Computed values

With DFT (PBEsol), we obtain for SrMgSe<sub>2</sub> (R-3m, rhombohedral) a directionally averaged hole effective mass (harmonic mean) of 0.353 m_e, an isotropic shear modulus μ (Hill approximation) of 30.36 GPa, a Young's modulus (Voigt–Reuss–Hill average) of 76.67 GPa, an elastic constant C<sub>11</sub> of 89.92 GPa and an elastic constant C<sub>12</sub> of 35.12 GPa.